Computed values

Crystal, Symmetry, System, Functional, Calculated smallest direct gap [eV]
MgSi₂O₅, No. 63, in the MgTi₂O₅ lattice, hybrid DFT (HSE06), 4.727
SnPbZn₂SeTe₃, No. 6, in the SnPbCd₂SeTe₃ lattice, DFT (r2SCAN), 0.642
LaLuSe₃, No. 62, -, HSEsol, 2.757
Ga₂Al₂As₃Bi, No. 35, -, hybrid DFT (HSE06), 0.738
K₂AuH₅, No. 107, -, hybrid DFT (HSE06), 2.594
Sc₂InAlN₄, No. 65, -, DFT (PBEsol), 0.859
zinc-blende SiGe, -, external pressure of 1.5 GPa, DFT (PBEsol), 1.815
PtTeO4, I-4, -, M06-SX, 2.379